Simulation summary

formula, symmetry, case, theory, remark, result
CoSi2, "Fm-3m, no. 225", rhodium interstitial, r²SCAN, not checked against measurements; it pushes an atom of Co off its site, heat of solution of Rh from bulk rhodium -0.81 eV
gaseous Co(CO)(NO)(NMe3)⁺, -, "doublet, cation of: carbonyl(nitrosyl)(trimethylamine)cobalt", ωB97X-D3(BJ), -, ZPE correction 3.757 eV
AlRh, "Pm-3m, no. 221", bromine hopping between interstitial positions, PBEsol + harmonic transition-state theory on rescaled r²SCAN geometries and vibrations, "not checked against measurements; the small cell strains the interstitial, raising its energy; the small cell strains the saddle, raising its energy; most of the impurity would be trapped at vacancies, so a measured diffusivity would be lower", "log10 diffusivity (m²/s, T = 100 °C) -16.5; log10 diffusivity (m²/s, T = 400 °C) -12.3; log10 diffusivity (m²/s, T = 800 °C) -10.4; Arrhenius activation energy E_a of diffusion at 400 °C 0.69 eV; log₁₀[D₀/(m² s⁻¹)] at 400 °C -7.2"
clean Ge(111)-2×2 with adatoms, -, "reaction Si4H10(g) → Si2H5* + Si2H5* (dissociative adsorption; Si2H5 goes to the Ge rest atom and Si2H5 to the Ge adatom) at an adatom and the nearest rest atom (bare Ge and bare Ge), 1.66 nm² cell", rev-vdW-DF2//r²SCAN+rVV10, r2SCAN+rVV10 missed its lab check on barriers, transition-state energy relative to the adsorbed state 0.73 eV; transition-state energy relative to the separated reactants 0.16 eV; ΔE‡_rev 1.38 eV; energetic span of the reaction path (largest rise from any state to a later one) 0.73 eV
thermal atomic layer deposition of TiSi2 from TiCl4 followed by SiH2Cl2 on the Si/Ti-terminated (131) surface of C54-TiSi2 (indexed with a < b < c), -, "doses: 10 Pa for 2 s then 100 Pa for 10 s, with 5 s purges", a mean-field microkinetic model on r²SCAN+rVV10//rev-vdW-DF2 (worse than guessing on published processes), "this model missed its lab check; some by-products' volatility is assumed; saturation is unsure, as dense layers rebuild the surface; no growth of TiSi2, with solid TiCl3 favoured; that may be false, as this functional puts deposition too far uphill", net Si deposition per ALD cycle at 100 °C 0.00 atoms/nm²; net Ti deposition per ALD cycle at 100 °C 0.00 atoms/nm²
amorphous SiO2 with 4.1 OH per nm², -, "N atom (in C2H6NZr; bonded to 2 C and Zr) of the adsorbed product of the step O-H* + (O)2Zr(NMe2)2* → (O)3Zr(NMe2)* + HNMe2 (earlier: Zr(NMe2)4 binds at O-H and loses NMe2 as HNMe2, then the grafted group loses NMe2 as HNMe2 to another O-H), coverage 0.69 per nm²", HSE06 ΔSCF on r²SCAN+rVV10 geometries, "not checked against measurements; one small patch, and a learned potential made the glass; the surface is metastable, as it has a lower form; the product may have lower forms", N 1s CLS (reference: N coordinated to 2 C and 1 Zr in a free Zr(NMe2)4 molecule) 1.07 eV
amorphous oxide with a metal composition of In:Ga:Zn = 4:1:1, -, "O atom (bonded to 4 In; 3.26 Å from the defect) at an O vacancy (charge 0; the missing O was bonded to 3 In and 1 Zn; nearest metals In at 1.9 Å, In at 2.2 Å, Zn at 2.5 Å, In at 2.6 Å and Ga at 3.2 Å)", LAK on r²SCAN geometries, such values missed their lab check; a learned potential made the glass, C_Q(¹⁷O) 2.14 MHz
β-Si3N4(0001) surface terminated with 6.0 NH2 and 6.0 NH per nm², -, "band of the C-H stretch of CH bonded to two C (5 modes per cell) at the reacting site after the step N-H* + SiPh(OMe)3 → N-SiPh(OMe)2* + MeOH, cell covering 1.5 square nanometres", GGA-PBEsol, "not checked against measurements; the product may have lower forms; rough, from few k-points", sum of the two in-plane components of the infrared intensity per cell 39 km/mol
amorphous oxide with a metal composition of In:Ga:Zn = 10:1:1, -, "10 non-hydroxyl O atoms (those within 4 Å of the defect) at interstitial H (charge -1; as a hydroxyl; nearest metals In at 2.4 Å, In at 2.5 Å, In at 2.7 Å, In at 2.9 Å and Ga at 3.2 Å)", r²SCAN, "not checked against measurements; a learned potential made the glass; it may ionize in a larger cell; metals trap two of the electrons, and in HSE06 such forms are almost never as stable as charge +1; includes a lasting rearrangement of the glass; without the cell's charged background, about 0.2 eV higher per unit of positive charge", average initial-state O 1s core-level binding energy shift relative to the same atoms in the defect-free structure -0.06 eV
HfO2, "Pca21, no. 29", "yttrium–vacancy defect pair (Y_{Hf}–V_{O}), energetically preferred configuration in each charge state", HSE, the supercell may bias an open shell's anisotropy; not checked against measurements, "algebraically smallest eigenvalue of P_ij, the elastic dipole tensor, in the 0 charge state (positive if the crystal expands) 4.3 eV; intermediate eigenvalue of the elastic dipole tensor in charge state 0 (positive for lattice expansion) 5.0 eV; largest eigenvalue of the defect force-dipole tensor at charge 0 (positive when the defect expands the lattice) 8.0 eV"
solid W(C11H19N2)2(NtBu)Cl2 (C11H19N2 has SMILES CC(C)(C)c1cc(C(C)(C)C)[n-]n1), -, "hypothetical molecular crystal isostructural with the Mo analogue, space group P21/c, 4 f.u. per primitive cell, ordered approximation to a disordered crystal", r²SCAN-D4//rev-vdW-DF2, the same calculation in rev-vdW-DF2 missed its lab check on differences between like compounds, electronic sublimation energy (no vibrational corrections) 146.7 kJ mol⁻¹; ΔH_sub(298 K) estimated as ΔE_static − 2RT 141.7 kJ mol⁻¹; D4 dispersion correction to the static sublimation energy 102.7 kJ mol⁻¹
amorphous oxide with a metal composition of In:Ga:Zn = 1:2:1, -, "O atom (bonded to 1 In and 2 Ga; 2.70 Å from the defect) at an O vacancy holding two H (charge +2; as one H on metal and a hydroxyl; the missing O was bonded to 2 Ga and 1 Zn; nearest metals Ga at 1.6 Å, Zn at 2.7 Å, Ga at 2.8 Å, Ga at 2.8 Å and Ga at 3.1 Å)", HSE06 on r²SCAN geometries, such values missed their lab check; a learned potential made the glass, C_Q(¹⁷O) 5.62 MHz
rutile GeO2, P42/mnm, "Sc on Ge's site, net spin 1 μB at charge 0 and 0 μB at charge -1", HISS, such values missed their lab check, classical (Franck-Condon) emission energy for radiative electron capture at charge 0 2.64 eV; vertical photoionization energy for hole emission from charge state 0 2.40 eV
"indium zinc oxide (amorphous, 1 In per 5 Zn)", -, "Zn atom (bonded to 4 O at 1.94 to 1.99 Å), pristine, quenched model 4", r²SCAN with semicore states, such values missed their lab check; a learned potential made the glass, zinc-67 quadrupolar coupling C_Q 8.9 MHz
layer of (100)-oriented o-Hf0.5Zr0.5O2 with an amorphous SiO2 underlayer, -, added Al atom (bonded to 4 O at 1.76 to 1.89 Å; 1.6 Å into the orthorhombic Hf0.5Zr0.5O2 from the interface) at an O vacancy with 2 Al in place of Hf and Zr beside it (charge +2; 1.2 Å into the orthorhombic Hf0.5Zr0.5O2 from the interface) in a stack, PBEsol ΔSCF on HSE06 geometries, atoms' shifts narrowly missed their lab check; one small model of the interface; the alloy is an ordered stand-in, "core-level Al 2p binding energy (from the valence band maximum of orthorhombic Hf0.5Zr0.5O2, calibrated to one measured line) 73.26 eV"
InMe3 adsorbed on bare anatase TiO2(001), -, "coverage 0.78 per nm², reacted: split into InCH3 (on O) and 2 × CH3 (on Ti), 2 In-C bonds opened", rev-vdW-DF2//r²SCAN+rVV10, "not checked against measurements; the real surface's reconstruction is left out; the surface is metastable, as it has a lower form; other products may be lower", E_ads for reactive adsorption from the gas phase (negative if exothermic) -2.05 eV